Simulation summary

Within PBEsol on rescaled r2SCAN geometries, sulfur trapped by the carbon vacancy in WC (tungsten carbide) (P-6m2) (S with 6 W and 8 C neighbors, incl. vacancy formation, μ_S from H2S with H2 released, μ_C from pure C) (remark: not checked against measurements) is found to have a solution energy without ZPE correction of 0.86 eV and a dissolution energy with r2SCAN zero-point correction of 0.81 eV.
An O atom (of a hydroxyl; neighbours Ga at 1.85 Å (which has 4 O), Zn at 1.97 Å (4 O); H at 0.971 Å; 0.97 Å from the defect) at interstitial H (charge +1; as a hydroxyl; nearest metals Ga at 2.4 Å, Zn at 2.6 Å, Ga at 2.7 Å, Zn at 2.9 Å and Ga at 3.1 Å) in amorphous GaZnO_x (Ga/Zn = 1/1) (broadening of 1 eV, energy axis shifted so the ZnO peak matches experiment) was studied in LAK with a full core hole on r2SCAN geometries (remark: not checked against measurements; a learned potential made the glass), where its σ_abs at the only O K-edge peak equals 1.54 Mb.